Relaxed structures from a DFT study of S on O's site near the interface of amorphous SiO2 on monolayer MoS2

They can include metastable forms and reference structures, such as a clean host or a free molecule. Learned potentials proposed many of the starting structures, and made any amorphous part.

A periodic cell (H8Mo16O85S33Si41, charge +1, net moment 1 μB), relaxed in HSE06+D3(BJ):
183
Lattice="12.6898 0 0 0 10.9897 0 0 0 22.2049" pbc="T T T"
S 0.853 0.009 1.597
S 4.016 0.013 1.603
S 7.181 0.009 1.597
S 10.363 0 1.583
S 8.774 2.75 1.59
S 2.437 2.764 1.598
S 5.603 2.759 1.604
S 11.955 2.754 1.582
S 0.856 5.51 1.593
S 4.021 5.505 1.608
S 7.179 5.491 1.607
S 10.362 5.5 1.585
S 11.949 8.246 1.595
S 2.448 8.254 1.63
S 5.601 8.253 1.6
S 8.776 8.252 1.588
Mo 0.848 1.843 3.124
Mo 4.018 1.845 3.134
Mo 7.192 1.84 3.132
Mo 10.365 1.834 3.116
Mo 2.432 4.591 3.137
Mo 5.601 4.584 3.144
Mo 8.78 4.58 3.123
Mo 11.95 4.591 3.114
Mo 0.842 7.335 3.132
Mo 4.028 7.332 3.146
Mo 7.195 7.334 3.121
Mo 10.358 7.33 3.119
Mo 2.434 10.094 3.144
Mo 5.601 10.086 3.138
Mo 8.773 10.077 3.119
Mo 11.95 10.08 3.121
S 10.356 -0.001 4.636
S 11.95 2.766 4.63
S 10.363 5.499 4.647
S 0.838 0.017 4.665
S 4.019 0.022 4.67
S 7.194 0.008 4.662
S 2.429 2.757 4.668
S 5.607 2.751 4.673
S 8.787 2.75 4.658
S 0.837 5.502 4.664
S 4.018 5.5 4.679
S 7.2 5.502 4.662
S 5.622 8.248 4.662
S 8.775 8.245 4.651
S 11.942 8.25 4.657
S 2.431 8.254 4.672
O 11.064 1.431 7.116
H 4.535 8.528 7.322
O 4.535 9.48 7.412
H 10.725 0.63 7.521
O 10.959 4.016 7.673
H 12.012 6.928 7.669
H 10.149 8.28 7.699
O 9.595 9.076 7.688
O 11.091 6.698 7.806
O 0.596 2.755 7.881
Si 11.659 2.61 8.046
O 7.129 9.842 7.985
Si 5.602 10.102 8.464
O 5.226 0.672 8.604
Si 10.84 5.312 8.646
Si 8.359 9.085 8.731
O 3.063 2.168 8.787
Si 1.52 2.358 9.169
O 9.335 5.374 9.201
O 7.955 7.59 9.19
O 5.475 3.118 9.4
Si 4.51 1.836 9.455
O 6.643 5.377 9.46
O 11.379 2.271 9.617
O 0.899 0.945 9.73
O 12.004 5.174 9.747
Si 8.029 6.118 9.818
O 5.52 9.389 9.902
O 8.73 9.898 10.066
Si 5.532 4.495 10.232
O 4.067 5.154 10.177
O 1.302 3.491 10.321
O 1.663 6.077 10.388
O 11.186 10.775 10.405
Si 12.132 1.094 10.451
O 3.723 7.661 10.611
Si 0.594 4.9 10.687
O 4.317 1.519 11.027
Si 3.159 6.214 10.973
Si 9.685 10.725 11.034
O 9.136 1.263 11.145
Si 4.51 8.963 11.071
O 3.409 10.117 11.319
O 8.118 6.028 11.429
O 5.843 4.344 11.814
O 12.437 1.497 11.986
O 10.563 5.951 12.009
Si 3.703 0.503 12.12
O 9.163 3.66 12.274
O 0.204 5.013 12.265
O 6.996 2.146 12.393
Si 8.617 2.141 12.403
Si 9.152 5.284 12.416
O 5.419 8.744 12.395
O 0.686 10.086 12.502
O 9.688 10.074 12.521
O 3.158 5.993 12.579
O 2.334 1.121 12.707
O 12.503 7.611 12.729
Si 0.794 0.669 12.901
Si 11.891 6.128 12.906
Si 6.067 3.307 13.019
O 4.783 0.117 13.266
Si 0.674 8.77 13.433
Si 5.754 9.841 13.549
O 2.204 8.242 13.61
O 7.29 10.3 13.551
O 9.055 1.298 13.733
O 4.68 2.779 13.659
Si 8.844 10.668 13.786
Si 2.795 6.772 13.948
O 8.89 5.662 13.955
O 6.874 3.954 14.273
O 0.335 0.854 14.431
O 11.435 5.983 14.456
O 1.625 6.033 14.808
O 4.145 6.867 14.84
O 0.06 9.242 14.869
O 5.45 9.172 14.974
O 2.832 3.845 15.122
Si 9.948 6.044 15.113
Si 4.087 2.871 15.165
O 9.384 10.039 15.157
Si 0.316 10.684 15.566
O 3.646 1.429 15.715
O 9.431 7.468 15.66
Si 4.787 7.972 15.819
Si 6.769 3.687 15.867
Si 1.847 4.85 15.887
O 5.195 3.49 16.179
O 7.559 2.324 16.278
O 9.955 4.971 16.321
Si 9.248 8.926 16.316
O 1.768 10.658 16.253
O 0.549 3.998 16.357
O 11.932 0.099 16.662
O 3.627 8.616 16.743
O 7.397 4.881 16.761
O 5.919 7.385 16.835
Si 2.708 0.817 16.871
O 7.814 9.149 17.062
O 2.509 5.455 17.241
O 9.658 1.096 17.308
O 10.434 9.04 17.395
O 1.815 1.976 17.547
Si 8.856 4.809 17.496
Si 8.364 1.988 17.652
Si 0.632 3.079 17.706
Si 11.18 0.933 17.806
Si 6.649 8.379 17.906
O 3.635 0.06 17.956
O 11.911 2.369 17.992
Si 3.827 9.447 18.116
O 8.923 3.389 18.257
H 6.789 0.625 18.512
O 5.419 9.282 18.518
O 9.124 5.959 18.564
O 12.62 8.413 18.748
O 7.404 1.316 18.76
Si 2.19 5.237 18.826
O 1.069 4.054 18.924
Si 11.099 8.984 18.86
O 2.676 8.914 19.12
H 4.141 4.24 19.215
O 7.399 7.742 19.186
O 1.604 6.562 19.504
O 3.549 4.871 19.625
Si 1.31 8.142 19.575
Si 8.812 7.088 19.663
S 11.228 10.938 19.684
O 10.095 8.074 19.766
O 0.969 8.611 21.086
O 8.629 6.485 21.151
H 7.838 5.972 21.318
H 1.71 8.65 21.694

A periodic cell (H16Mo32O171S65Si82), relaxed in HSE06+D3(BJ):
366
Lattice="12.6898 10.9897 0 -12.6898 10.9897 0 0 0 22.2049" pbc="T T T"
S -0.808 2.783 1.533
S 2.362 2.789 1.542
S -5.569 5.522 1.545
S -2.391 5.529 1.542
S 0.781 5.535 1.545
S -7.154 8.276 1.546
S -3.977 8.285 1.545
S 5.534 8.274 1.546
S 8.711 8.28 1.537
S -11.914 11.025 1.542
S -8.745 11.028 1.542
S -5.572 11.025 1.543
S -2.396 11.018 1.54
S 0.774 11.024 1.547
S 3.944 11.026 1.542
S 7.116 11.024 1.537
S 10.294 11.018 1.533
S -7.153 13.773 1.546
S -3.981 13.766 1.54
S -0.808 13.771 1.535
S 2.361 13.778 1.541
S 5.537 13.773 1.54
S 8.71 13.767 1.536
S -2.392 16.516 1.54
S 0.781 16.524 1.541
S 3.948 16.517 1.546
S -0.816 19.262 1.545
S 3.947 5.526 1.551
S -0.816 8.273 1.552
S 2.372 8.275 1.58
S -5.575 16.507 1.552
S 2.373 19.267 1.576
Mo 0.777 1.867 3.075
Mo -3.977 4.606 3.075
Mo -0.809 4.616 3.073
Mo 2.361 4.614 3.088
Mo -5.559 7.359 3.074
Mo -2.4 7.359 3.083
Mo 0.77 7.359 3.091
Mo 3.954 7.351 3.091
Mo 7.13 7.358 3.073
Mo -10.328 10.119 3.087
Mo -7.159 10.114 3.081
Mo -3.987 10.106 3.079
Mo -0.812 10.107 3.083
Mo 2.362 10.119 3.091
Mo 5.532 10.114 3.079
Mo 8.703 10.104 3.071
Mo -8.742 12.86 3.077
Mo -5.567 12.855 3.082
Mo -2.395 12.853 3.076
Mo 0.778 12.858 3.077
Mo 3.949 12.86 3.075
Mo 7.123 12.855 3.076
Mo 10.294 12.852 3.071
Mo -7.158 15.599 3.088
Mo -3.977 15.596 3.077
Mo -0.808 15.607 3.071
Mo 2.363 15.604 3.084
Mo 5.534 15.6 3.082
Mo -2.4 18.348 3.077
Mo 0.771 18.349 3.085
Mo 3.955 18.342 3.087
Mo -0.812 21.096 3.077
S -0.808 2.789 4.593
S 2.361 2.779 4.619
S -5.561 5.525 4.612
S -2.398 5.522 4.611
S 0.768 5.526 4.625
S 3.949 5.523 4.629
S -7.143 8.27 4.602
S -3.986 8.274 4.617
S -0.817 8.276 4.624
S 2.363 8.279 4.625
S 5.55 8.271 4.602
S 8.706 8.275 4.612
S -11.92 11.03 4.62
S -8.744 11.04 4.614
S -5.571 11.026 4.619
S -2.407 11.017 4.604
S 0.772 11.032 4.624
S 3.949 11.04 4.615
S 7.122 11.025 4.613
S 10.283 11.016 4.598
S -7.155 13.767 4.622
S -3.975 13.767 4.618
S -0.806 13.783 4.594
S 2.364 13.77 4.617
S 5.537 13.768 4.617
S 8.714 13.765 4.614
S -5.56 16.516 4.615
S -2.397 16.515 4.609
S 0.77 16.518 4.621
S 3.951 16.512 4.624
S -0.817 19.266 4.618
S 2.362 19.269 4.62
H -7.821 8.854 6.748
H 4.945 8.848 6.77
O -1.607 1.394 7.124
O -1.554 12.373 7.103
H -0.84 6.722 7.238
H -0.836 17.689 7.222
O -8.107 9.566 7.327
O 4.654 9.565 7.339
H 10.803 11.539 7.482
H -1.903 11.561 7.475
O -1.711 3.972 7.689
H -2.5 8.31 7.707
O -3.032 9.119 7.746
O -1.7 14.964 7.666
H -2.452 19.299 7.718
O -1.636 6.652 7.769
O 9.703 9.117 7.756
O -1.619 17.637 7.774
O 0.619 2.714 7.907
O 0.641 13.723 7.895
O -5.535 9.827 8.001
O 7.225 9.88 8.017
Si -0.987 13.561 8.028
Si -1.01 2.564 8.051
Si -7.072 10.084 8.445
Si 5.68 10.121 8.447
Si -1.838 5.282 8.636
Si -1.835 16.262 8.628
Si -4.296 9.095 8.748
Si 8.43 9.076 8.747
O -7.424 11.634 8.725
O 5.306 11.672 8.685
O -9.598 13.136 8.843
O 3.103 13.133 8.847
O 8.001 7.563 9.123
Si 1.541 2.334 9.194
O -3.331 5.347 9.233
O -4.668 7.592 9.209
Si 1.55 13.321 9.186
O -3.327 16.325 9.226
O -7.188 14.103 9.449
O 5.494 14.148 9.425
O -6.04 5.411 9.498
Si -8.152 12.82 9.518
Si 4.566 12.84 9.495
O -6.025 16.357 9.473
O -1.292 2.233 9.63
O -1.284 13.232 9.604
O -0.674 5.164 9.747
O 0.926 11.904 9.737
O 0.927 0.921 9.769
Si -4.629 6.119 9.829
O -7.224 9.275 9.829
O 5.542 9.338 9.848
O -0.686 16.128 9.752
Si -4.633 17.101 9.794
O 8.764 9.806 10.145
O -3.976 9.921 10.093
O 4.095 5.159 10.208
O 1.313 3.477 10.338
O 1.31 14.449 10.343
Si -7.131 15.489 10.263
Si 5.549 15.513 10.275
O 4.082 16.166 10.258
O 1.684 6.065 10.403
O 11.208 10.744 10.437
O -1.496 10.763 10.42
Si -0.537 12.062 10.443
O 1.656 17.033 10.437
Si -0.539 1.066 10.468
Si 0.607 4.892 10.683
O 3.723 7.666 10.671
Si 0.585 15.854 10.697
O 3.646 18.657 10.752
Si 3.173 6.208 10.997
Si 4.554 8.966 11.046
Si -2.999 10.742 11.04
Si -8.183 8.96 11.064
Si 9.712 10.682 11.072
O -3.533 12.278 11.149
O 4.41 12.545 11.078
O -8.348 12.554 11.102
Si 3.133 17.185 11.056
O 9.125 12.199 11.163
O 3.482 10.147 11.293
O -9.241 10.154 11.313
O -4.543 6.023 11.443
O -4.562 17.062 11.412
O 5.872 15.339 11.856
O -6.821 15.352 11.854
O -0.245 1.465 12.01
O -2.098 5.962 12.005
O -0.226 12.471 11.979
O -2.125 16.971 12.008
Si 3.766 11.505 12.125
O -3.484 3.633 12.221
Si -8.969 11.506 12.157
O 0.221 5.011 12.268
O -3.534 14.683 12.267
O 0.18 15.968 12.278
Si -3.496 5.254 12.392
O -7.223 8.78 12.36
O 5.479 8.767 12.366
O -5.684 13.143 12.399
O 7.021 13.143 12.444
Si 8.64 13.116 12.406
Si -4.063 13.159 12.399
Si -3.542 16.309 12.401
O -2.996 10.103 12.533
O 0.754 10.084 12.481
O 3.169 5.966 12.605
O 9.744 10.068 12.576
O 0.731 21.05 12.551
O -0.14 7.617 12.723
O -10.347 12.109 12.739
O 2.384 12.128 12.671
O 3.106 16.929 12.663
O -0.164 18.584 12.763
Si -0.768 6.14 12.898
Si -11.881 11.641 12.926
Si 0.853 11.661 12.869
Si -0.798 17.107 12.909
Si -6.61 14.297 13.047
Si 6.088 14.304 13.064
O -7.918 11.095 13.321
O 4.805 11.097 13.301
Si 0.73 8.774 13.419
Si -6.916 9.84 13.548
Si 5.799 9.838 13.544
Si 0.68 19.74 13.49
O 2.253 8.235 13.613
O -5.397 10.348 13.556
O 7.327 10.323 13.553
O -3.62 12.327 13.735
O 9.096 12.3 13.749
O -7.999 13.774 13.694
O 4.701 13.778 13.715
O 2.191 19.185 13.722
Si -3.841 10.708 13.788
Si 8.879 10.681 13.816
O -3.755 5.568 13.942
O -3.814 16.688 13.94
Si 2.827 6.761 13.967
Si 2.77 17.704 14.041
O -5.791 14.907 14.315
O 6.889 14.958 14.317
O -1.23 6.014 14.449
O 0.437 11.857 14.406
O 0.344 0.85 14.452
O -1.262 16.956 14.455
O 1.656 6.047 14.848
O 4.181 6.855 14.855
O -7.189 9.11 14.948
O 0.126 9.262 14.853
O 1.613 16.962 14.922
O 4.142 17.812 14.902
O 0.033 20.236 14.906
O 5.521 9.136 14.958
Si -2.727 6.051 15.083
Si -2.75 17.04 15.103
O 2.889 3.885 15.199
O -3.315 10.081 15.161
O 9.387 10.061 15.202
Si -8.588 13.848 15.204
Si 4.111 13.857 15.225
O 2.815 14.779 15.203
O -3.325 7.482 15.523
Si 0.352 10.711 15.545
Si 0.288 21.683 15.596
O -9.089 12.412 15.72
O -3.242 18.468 15.663
Si -7.881 7.956 15.833
Si 4.835 7.964 15.823
O 3.696 12.405 15.778
Si 1.876 4.878 15.944
Si -5.888 14.631 15.908
Si 6.788 14.725 15.916
Si 1.823 15.762 15.992
O -7.454 14.396 16.227
O 5.213 14.512 16.222
O -2.699 5.035 16.335
Si -3.437 8.908 16.258
Si 9.266 8.928 16.341
O -10.966 10.663 16.317
O 1.753 10.695 16.332
O -5.063 13.292 16.333
O -2.75 15.948 16.292
O 0.578 4.013 16.393
O 7.587 13.378 16.359
O -0.81 11.142 16.531
O 0.532 14.892 16.478
O 3.68 8.639 16.73
O -9.034 8.653 16.723
O 11.881 11.133 16.655
O -5.263 4.949 16.779
O -5.29 15.844 16.798
O -6.759 7.392 16.872
O 5.953 7.373 16.853
Si -10.002 11.81 16.902
Si 2.75 11.805 16.936
O -4.839 9.135 17.063
O 7.838 9.136 17.1
O 2.503 5.499 17.306
O -2.184 8.931 17.257
O 2.491 16.36 17.345
O 9.647 12.14 17.414
O -2.229 20.034 17.405
Si -3.799 4.913 17.515
O -3.022 12.05 17.47
Si -3.814 15.807 17.501
O 1.823 1.992 17.592
Si 0.643 3.097 17.747
Si -4.289 12.993 17.737
O 1.908 12.973 17.66
Si 8.388 13.083 17.745
Si -1.482 11.785 17.836
Si 0.648 13.986 17.843
Si -6.02 8.404 17.922
Si 6.678 8.356 17.94
Si 11.183 11.943 17.852
O -0.768 2.387 18.025
O 3.677 11.026 17.999
O -9.062 11.057 17.975
Si 3.865 9.423 18.135
Si -8.848 9.455 18.117
O -0.687 13.154 18.192
O -3.724 3.508 18.303
O -3.705 14.405 18.287
O -3.511 6.116 18.522
O -7.252 9.32 18.508
O -3.52 16.99 18.52
O 5.447 9.249 18.553
H -5.906 11.694 18.632
O -0.033 8.51 18.723
Si -1.549 9.084 18.731
H 6.877 11.705 18.691
O -0.037 19.392 18.715
Si 2.163 5.278 18.891
O -5.291 12.394 18.851
O 7.418 12.471 18.879
Si 2.162 16.18 18.936
Si -1.553 19.967 18.867
O 1.072 4.069 18.966
O -1.443 10.685 19.035
O 1.034 15.002 19.043
O -9.987 8.877 19.103
O 2.71 8.871 19.112
O 7.426 7.722 19.22
O -5.278 7.811 19.226
H 4.062 4.226 19.425
O 1.53 6.592 19.545
H 3.995 15.04 19.524
Si 1.306 8.187 19.59
O 1.597 17.541 19.553
Si 1.325 19.128 19.581
O 3.513 4.951 19.718
Si -3.815 7.227 19.654
O -2.592 8.302 19.705
S 11.288 10.926 19.703
Si -3.837 18.065 19.675
O 3.502 15.823 19.765
O -2.56 19.062 19.77
O -3.897 6.598 21.129
O 0.949 8.722 21.063
O -3.986 17.411 21.133
O 0.948 19.653 21.053
H -4.684 6.123 21.398
H -4.819 17.022 21.405
H 1.611 19.59 21.748
H 1.61 8.629 21.757
